First-principles data

transition-state theory with Eckart tunneling on ωB97M-V//ωB97X-D3(BJ) gives the protolytic elimination of HF from NbCl2F3 + HCl to form NbCl3F2 in the gas phase (remark: this method missed its lab check on rates) a log10(k∞/cm³ molecule⁻¹ s⁻¹) at 100 °C of -17.9, a log10(k∞/cm³ molecule⁻¹ s⁻¹) at 200 °C of -16.9, a log10(k∞/cm³ molecule⁻¹ s⁻¹) at 300 °C of -16.3 and a log10(k∞/cm³ molecule⁻¹ s⁻¹) at 400 °C of -15.8.
transition-state theory with Eckart tunneling on PBE0-D3(BJ)//ωB97X-D3(BJ) gives the vapor-phase oxidative addition (OA) step IrCl(CO)3 + CH3CH2I → Ir(C2H5)ClI(CO)3 (remark: the same calculation in ωB97M-V missed its lab check on rates; may be far slower at low pressure; backside and radical paths weren't searched) a log10(k∞/cm³ molecule⁻¹ s⁻¹) at 100 °C of -34.0, a log10(k∞/cm³ molecule⁻¹ s⁻¹) at 200 °C of -30.0, a log10(k∞/cm³ molecule⁻¹ s⁻¹) at 300 °C of -27.4 and a log10(k∞/cm³ molecule⁻¹ s⁻¹) at 400 °C of -25.5.
transition-state theory with Eckart tunneling on PBE0-D3(BJ)//ωB97X-D3(BJ) predicts that the protolytic elimination of HN(CH3)2 from SiH3N(CH3)2 + PH3 to form PH2SiH3 in the gas phase (remark: the same calculation in ωB97M-V missed its lab check on rates) has a log10(k∞/cm³ molecule⁻¹ s⁻¹) at 100 °C of -30.2, a log10(k∞/cm³ molecule⁻¹ s⁻¹) at 200 °C of -26.7, a log10(k∞/cm³ molecule⁻¹ s⁻¹) at 300 °C of -24.4 and a log10(k∞/cm³ molecule⁻¹ s⁻¹) at 400 °C of -22.7.
transition-state theory with Eckart tunneling on PBE0-D3(BJ)//ωB97X-D3(BJ) gives the gas-phase silylation MoHCp(CO)3 + Si2H6 → Mo(SiH3)Cp(CO)3 + SiH4 (remark: not checked against measurements) a log10(k∞/cm³ molecule⁻¹ s⁻¹) at 100 °C of -51.1, a log10(k∞/cm³ molecule⁻¹ s⁻¹) at 200 °C of -43.5, a log10(k∞/cm³ molecule⁻¹ s⁻¹) at 300 °C of -38.5 and a log10(k∞/cm³ molecule⁻¹ s⁻¹) at 400 °C of -34.9.
transition-state theory with Eckart tunneling on PW6B95-D3(BJ)//ωB97X-D3(BJ) predicts that the gas-phase reaction Al(CH3CH(CH3)O)(CH3)2 + SiF(OSiH3)3 → Al(CH3CH(CH3)O)(CH3)F + Si(CH3)(OSiH3)3 (second reactant: a molecular model of a fluoride; surface modeled: silica) (remark: not checked against measurements; a lower saddle may exist) has a log10(k∞/cm³ molecule⁻¹ s⁻¹) at 100 °C of -24.6, a log10(k∞/cm³ molecule⁻¹ s⁻¹) at 200 °C of -23.2, a log10(k∞/cm³ molecule⁻¹ s⁻¹) at 300 °C of -22.2 and a log10(k∞/cm³ molecule⁻¹ s⁻¹) at 400 °C of -21.5.
transition-state theory with Eckart tunneling on PBE0-D3(BJ)//ωB97X-D3(BJ) predicts that the gas-phase silylation reaction ScBr3 + Si2Cl6 → Sc(SiCl3)Br2 + SiBrCl3 (remark: not checked against measurements) has a log10(k∞/cm³ molecule⁻¹ s⁻¹) at 100 °C of -25.3, a log10(k∞/cm³ molecule⁻¹ s⁻¹) at 200 °C of -23.3, a log10(k∞/cm³ molecule⁻¹ s⁻¹) at 300 °C of -22.0 and a log10(k∞/cm³ molecule⁻¹ s⁻¹) at 400 °C of -21.0.
transition-state theory with Eckart tunneling on ωB97M-V//ωB97X-D3(BJ) predicts that the gas-phase reaction MoH2Cp2 + SiH(OSiH3)3 → MoH(Si(OSiH3)3)Cp2 + H2 (second reactant: a molecular model of a hydride; surface modeled: silica) (remark: not checked against measurements) has a log10(k∞/cm³ molecule⁻¹ s⁻¹) at 100 °C of -39.8, a log10(k∞/cm³ molecule⁻¹ s⁻¹) at 200 °C of -34.5, a log10(k∞/cm³ molecule⁻¹ s⁻¹) at 300 °C of -31.0 and a log10(k∞/cm³ molecule⁻¹ s⁻¹) at 400 °C of -28.5.
transition-state theory with Eckart tunneling on PW6B95-D3(BJ)//ωB97X-D3(BJ) gives the gas-phase abstraction Cu(P(CH3)3)Cp + O → Cu(P(CH2)(CH3)2)Cp + OH (remark: not checked against measurements; in ωB97M-V at 300 °C it's limited by collisions, so only an upper bound; overstated, as the saddle lies below the reactants; the pair may be trapped as a complex) a log10(k∞/cm³ molecule⁻¹ s⁻¹) at 100 °C of -9.2, a log10(k∞/cm³ molecule⁻¹ s⁻¹) at 200 °C of -9.2, a log10(k∞/cm³ molecule⁻¹ s⁻¹) at 300 °C of -9.1 and a log10(k∞/cm³ molecule⁻¹ s⁻¹) at 400 °C of -9.1.
transition-state theory with Eckart tunneling on r2SCAN-D4//ωB97X-D3(BJ) gives the gas-phase protolysis HfI4 + (CH3)2NNH2 → Hf(CH3N(CH3)NH)I3 + HI (remark: the same calculation in ωB97M-V missed its lab check on rates) a log10(k∞/cm³ molecule⁻¹ s⁻¹) at 100 °C of -15.8, a log10(k∞/cm³ molecule⁻¹ s⁻¹) at 200 °C of -15.7, a log10(k∞/cm³ molecule⁻¹ s⁻¹) at 300 °C of -15.6 and a log10(k∞/cm³ molecule⁻¹ s⁻¹) at 400 °C of -15.5.
transition-state theory with Eckart tunneling on r2SCAN-D4//ωB97X-D3(BJ) gives the gas-phase oxidative addition IrH(PF3)3 + HCl → IrH2Cl(PF3)3 (remark: the same calculation in ωB97M-V missed its lab check on rates; may be far slower at low pressure) a log10(k∞/cm³ molecule⁻¹ s⁻¹) at 100 °C of -12.2, a log10(k∞/cm³ molecule⁻¹ s⁻¹) at 200 °C of -12.5, a log10(k∞/cm³ molecule⁻¹ s⁻¹) at 300 °C of -12.7 and a log10(k∞/cm³ molecule⁻¹ s⁻¹) at 400 °C of -12.8.
transition-state theory with Eckart tunneling on PW6B95-D3(BJ)//ωB97X-D3(BJ) gives the gas-phase protolysis Mo(N(CH3)2)4 + (CH3)3CNH2 → Mo((CH3)3CNH)(N(CH3)2)3 + HN(CH3)2 (remark: the same calculation in ωB97M-V missed its lab check on rates; part of the path wasn't followed, so the barrier may be higher) a log10(k∞/cm³ molecule⁻¹ s⁻¹) at 100 °C of -26.9, a log10(k∞/cm³ molecule⁻¹ s⁻¹) at 200 °C of -24.6, a log10(k∞/cm³ molecule⁻¹ s⁻¹) at 300 °C of -23.0 and a log10(k∞/cm³ molecule⁻¹ s⁻¹) at 400 °C of -21.8.
transition-state theory with Eckart tunneling on r2SCAN-D4//ωB97X-D3(BJ) predicts that the gas-phase reaction Mo(cyclo[CH2CHCHCHCHCHCH])(CO)2 + Si(OH)(CH3)(OSiH3)2 → MoH(cyclo[CH2CHCHCHCHCHCH])(OSi(CH3)(OSiH3)2)(CO)2 (second reactant: a molecular model of a silanol beside a methyl; surface modeled: a low-k organosilicate) (remark: not checked against measurements) has a log10(k∞/cm³ molecule⁻¹ s⁻¹) at 100 °C of -13.9, a log10(k∞/cm³ molecule⁻¹ s⁻¹) at 200 °C of -14.5, a log10(k∞/cm³ molecule⁻¹ s⁻¹) at 300 °C of -15.0 and a log10(k∞/cm³ molecule⁻¹ s⁻¹) at 400 °C of -15.2.
transition-state theory with Eckart tunneling on ωB97M-V//ωB97X-D3(BJ) gives the gas-phase protolysis Sc(acac)3 + HCl → Sc(acac)2Cl + Hacac (Hacac: acetylacetone (enol), acac: acetylacetonate) (remark: this method missed its lab check on rates) a log10(k∞/cm³ molecule⁻¹ s⁻¹) at 100 °C of -15.2, a log10(k∞/cm³ molecule⁻¹ s⁻¹) at 200 °C of -15.0, a log10(k∞/cm³ molecule⁻¹ s⁻¹) at 300 °C of -14.9 and a log10(k∞/cm³ molecule⁻¹ s⁻¹) at 400 °C of -14.7.
transition-state theory with Eckart tunneling on r2SCAN-D4//ωB97X-D3(BJ) predicts that the gas-phase abstraction Al(CH3CH(CH3)O)(CH3)2 + H → Al(CH3CH(CH3)O)(CH2)(CH3) + H2 has a log10(k∞/cm³ molecule⁻¹ s⁻¹) at 100 °C of -11.6, a log10(k∞/cm³ molecule⁻¹ s⁻¹) at 200 °C of -11.5, a log10(k∞/cm³ molecule⁻¹ s⁻¹) at 300 °C of -11.3 and a log10(k∞/cm³ molecule⁻¹ s⁻¹) at 400 °C of -11.2.
transition-state theory with Eckart tunneling on PBE0-D3(BJ)//ωB97X-D3(BJ) gives the gas-phase reaction Hf(MeCp)2(CH3)2 + Si(OH)(CH3)(OSiH3)2 → Hf(OSi(CH3)(OSiH3)2)(MeCp)(CH3)2 + MeCpH (second reactant: a molecular model of a silanol beside a methyl; surface modeled: a low-k organosilicate; MeCpH: 1-methylcyclopentadiene) (remark: not checked against measurements; part of the path wasn't followed, so the barrier may be higher) a log10(k∞/cm³ molecule⁻¹ s⁻¹) at 100 °C of -23.2, a log10(k∞/cm³ molecule⁻¹ s⁻¹) at 200 °C of -22.1, a log10(k∞/cm³ molecule⁻¹ s⁻¹) at 300 °C of -21.3 and a log10(k∞/cm³ molecule⁻¹ s⁻¹) at 400 °C of -20.8.
transition-state theory with Eckart tunneling on CCSD(T)//ωB97X-D3(BJ) gives the bimolecular gas-phase abstraction step O + Zn(C2H5)2 → Zn(C2H4)(C2H5) + OH (remark: this method's rates of abstraction were about tenfold off measurements; in ωB97M-V at 300 °C it's limited by collisions, so only an upper bound; overstated, as the saddle lies below the reactants; the pair may be trapped as a complex; its basis overbinds saddles with such heavy atoms, so the barrier is probably too low) a log10(k∞/cm³ molecule⁻¹ s⁻¹) at 100 °C of -9.2, a log10(k∞/cm³ molecule⁻¹ s⁻¹) at 200 °C of -9.2, a log10(k∞/cm³ molecule⁻¹ s⁻¹) at 300 °C of -9.1 and a log10(k∞/cm³ molecule⁻¹ s⁻¹) at 400 °C of -9.1.
transition-state theory with Eckart tunneling on r2SCAN-D4//ωB97X-D3(BJ) gives the gas-phase protolysis Zn(C2H5)2 + (CH3)3CNH2 → Zn((CH3)3CNH)(C2H5) + C2H6 (remark: the same calculation in ωB97M-V missed its lab check on rates) a log10(k∞/cm³ molecule⁻¹ s⁻¹) at 100 °C of -24.9, a log10(k∞/cm³ molecule⁻¹ s⁻¹) at 200 °C of -23.1, a log10(k∞/cm³ molecule⁻¹ s⁻¹) at 300 °C of -21.8 and a log10(k∞/cm³ molecule⁻¹ s⁻¹) at 400 °C of -20.8.
transition-state theory with Eckart tunneling on PBE0-D3(BJ)//ωB97X-D3(BJ) predicts that the gas-phase protolysis Pt(CH3O)(MeCp)(CH3)2 + CH3OH → Pt(CH3O)2(MeCp)(CH3) + CH4 (remark: the same calculation in ωB97M-V missed its lab check on rates; part of the path wasn't followed, so the barrier may be higher) has a log10(k∞/cm³ molecule⁻¹ s⁻¹) at 100 °C of -35.3, a log10(k∞/cm³ molecule⁻¹ s⁻¹) at 200 °C of -31.0, a log10(k∞/cm³ molecule⁻¹ s⁻¹) at 300 °C of -28.1 and a log10(k∞/cm³ molecule⁻¹ s⁻¹) at 400 °C of -26.0.